DFT results

| Compound | Symmetry | Method | Theoretical band gap [eV] |
|---|---|---|---|
| SrMg<sub>23</sub>O<sub>24</sub> | Cmmm, orthorhombic | HSE06 hybrid DFT | 6.18 |
| Cu<sub>3</sub>Pa<sub>7</sub>O<sub>19</sub> | P6<sub>3</sub>/m, hexagonal | HSE06 hybrid DFT | 3.19 |
| YBi<sub>3</sub>S<sub>6</sub> | R-3m, rhombohedral | r²SCAN+rVV10 | 1.47 |
| La<sub>5</sub>Co<sub>21</sub>B<sub>3</sub> | Cm, monoclinic | r2SCAN meta-GGA | 0.00 |
| Rb2SnSi3O9 | P63/m | DD-RSH-CAM with spin-orbit coupling | 8.55 |
| GdBi30CrSe40S8 | P1 | HSE06 hybrid DFT | 0.71 |
| CsCu2VSe4 | Ama2 | an optimally tuned hybrid with spin-orbit coupling | 2.17 |
| Gd2MgZrO6 | Ibca | HSE06 hybrid DFT | 5.11 |
| BiMg4Al5Te10 | P1 | HSE06 hybrid DFT | 2.55 |
| ZnSiN<sub>2</sub> | Pmc2<sub>1</sub>, orthorhombic | HSE06 hybrid DFT | 4.19 |
| MnTiO<sub>4</sub> | P2<sub>1</sub>/m, monoclinic | r²SCAN+U | 2.15 |
| In5Se | C2/m | r2SCAN meta-GGA | 0.00 |
| ZnSnSbAs | Cc, monoclinic | HSE06 hybrid DFT | 0.52 |
| Cu<sub>3</sub>Ge<sub>2</sub>Nb<sub>2</sub>O<sub>12</sub> | Pn-3, cubic | r²SCANh | 2.99 |
| V<sub>3</sub>Pd<sub>2</sub>C<sub>2</sub> | R-3m, rhombohedral | r2SCAN meta-GGA | 0.00 |
| Pb<sub>12</sub>HgZr<sub>11</sub>O<sub>36</sub> | P1, triclinic | HSE06 hybrid DFT | 1.45 |